Simulation summary

LaAuZnAs₂ (space group P3m1), neutral zinc vacancy, 45-atom host supercell, chemical potentials taken from the elemental phases / HSE06 (remark: doubtful: it includes the strain energy of another functional's geometry) / defect formation enthalpy ΔHf: 1.25 eV
Y₆PdBi₂ (space group P31m), neutral yttrium vacancy (11-fold site), 27-atom host supercell, chemical potentials taken from the elemental phases / PET-OMat-S (machine-learned potential) / defect formation enthalpy ΔHf: 1.65 eV
B₅N₃P₂ (space group R3m), neutral phosphorus on the boron site (site 3 of 5), 40-atom host supercell, chemical potentials taken from the elemental phases / r2SCAN / defect formation enthalpy ΔHf: 5.80 eV
ordered Ba₀.₇₅Ca₀.₂₅Te (space group P2/c), neutral interstitial barium, 32-atom host supercell, chemical potentials taken from the elemental phases / r²SCAN+D4 (remark: doubtful: it includes the strain energy of another functional's geometry) / defect formation enthalpy ΔHf: 1.70 eV
Ba₂MgZn₃Ga₄ (space group P4̄m2), neutral gallium vacancy (site 1 of 3), 30-atom host supercell, chemical potentials taken from the elemental phases / PET-MAD-S 1.6 (machine-learned potential) / defect formation enthalpy ΔHf: 0.91 eV
Co₄NiCu₃ (space group R3̄m), neutral nickel on the copper site, 32-atom host supercell, chemical potentials taken from the elemental phases / PET-OMat-S (machine-learned potential) / defect formation enthalpy ΔHf: -0.21 eV
In₂AlP₃ (space group Pm), neutral phosphorus on the aluminum site (site 2 of 2), 24-atom host supercell, chemical potentials taken from the elemental phases / TM (remark: doubtful: it includes the strain energy of another functional's geometry) / defect formation enthalpy ΔHf: 2.94 eV
NbMoSn₂S₈ (space group Pmm2), neutral molybdenum on the tin site (site 1 of 2), 24-atom host supercell, chemical potentials taken from the elemental phases / rev-vdW-DF2 (remark: doubtful: it includes the strain energy of another functional's geometry) / defect formation enthalpy ΔHf: -2.00 eV
TiPtTe₄ (space group P3̄m1), neutral titanium vacancy, 24-atom host supercell, chemical potentials taken from the elemental phases / r²SCAN+D3(BJ) / defect formation enthalpy ΔHf: 3.47 eV
LiNbO3-type ZnPbO3 (space group R3c), neutral Pb vacancy, 40-atom cell, from the pure elements / PBEsol+D3 (remark: doubtful: it includes the strain energy of another functional's geometry) / defect formation enthalpy ΔHf: 8.55 eV
CsHg2InTe4 (space group I222), neutral Cs vacancy, 32-atom cell, from the pure elements / LDA (remark: doubtful: it includes the strain energy of another functional's geometry) / defect formation enthalpy ΔHf: 4.37 eV
AlSCl (space group P2₁/m), neutral aluminum vacancy, 48-atom host supercell, chemical potentials taken from the elemental phases / rVV10 / defect formation enthalpy ΔHf: 5.58 eV
Ti6TaAlC4 (space group P-6m2), neutral Ti vacancy (site 2 of 3), 48-atom cell, from the pure elements / PBEsol / defect formation enthalpy ΔHf: 5.37 eV
Mg₃Cd₂HgTe₆ (space group P3m1), neutral cadmium on the magnesium site (site 3 of 3), 48-atom host supercell, chemical potentials taken from the elemental phases / r²SCAN+SOC (remark: doubtful: it includes the strain energy of another functional's geometry) / defect formation enthalpy ΔHf: 0.98 eV
ordered Hg₀.₂₅Zn₀.₇₅S (space group R3m), neutral sulfur vacancy (site 4 of 8), 48-atom host supercell, chemical potentials taken from the elemental phases / r2SCAN / defect formation enthalpy ΔHf: 4.16 eV
Cs2ZrCl6 (space group Fm-3m), neutral Zr interstitial, 36-atom cell, from the pure elements / PBEsol / defect formation enthalpy ΔHf: 2.18 eV
ZnBi₂F₁₂, neutral bismuth vacancy in a sheet, 30-atom host supercell, chemical potentials taken from the elemental phases / PBEsol / defect formation enthalpy ΔHf: 12.25 eV
ScZn₃GaO₆ (space group R3m), neutral zinc vacancy (site 3 of 3), 33-atom host supercell, chemical potentials taken from the elemental phases / r2SCAN / defect formation enthalpy ΔHf: 6.28 eV
K₂Se₅ (space group C2/m), neutral potassium vacancy, potassium-rich, 28 atoms/cell / r²SCAN+D4 / defect formation enthalpy ΔHf: 3.12 eV
V5O12 (space group P1), neutral Li interstitial, 34-atom cell, O-rich / r2SCAN / defect formation enthalpy ΔHf: -3.53 eV
Au₁₂CuIn₃ (space group P4/mmm), neutral indium vacancy (site 2 of 2), 32-atom host supercell, chemical potentials taken from the elemental phases / HSE06 (remark: doubtful: it includes the strain energy of another functional's geometry) / defect formation enthalpy ΔHf: 0.88 eV
GeSi₂ (space group P6₃/mmc), neutral interstitial germanium, silicon-rich, 36 atoms/cell / PBEsol / defect formation enthalpy ΔHf: 2.48 eV
CeNiB₄ (space group I4/mmm), neutral nickel vacancy, 24-atom host supercell, chemical potentials taken from the elemental phases / SevenNet-0 (machine-learned potential) / defect formation enthalpy ΔHf: 1.39 eV
TlCdAsBr₆ (space group P312), neutral interstitial bromine, 27-atom host supercell, chemical potentials taken from the elemental phases / r2SCAN / defect formation enthalpy ΔHf: 0.80 eV